Formula & Space group & expt. & Theory & ΔH$_f$ [eV per atom] \\
\hline
NaH$_3$Se$_2$O$_6$ & No. 14 & formation enthalpy -1316.6 kJ/mol (single crystal, 298.15 K, solution/reaction calorimetry) & optB86b-vdW & -1.09 \\